DFT results

[PET-OMat-S (machine-learned potential)] AlY3N4 in Pm-3m (remark: doubtful: the cell and its end members may not have kept one structure): YN–AlN mixing energy (Fm-3m endmembers as reference) = 284.1 meV atom⁻¹
[DFT-PBEsol] Al3YN4 in Pm-3m (remark: doubtful: the cell and its end members may not have kept one structure): YN–AlN mixing energy (Fm-3m endmembers as reference) = 430.8 meV atom⁻¹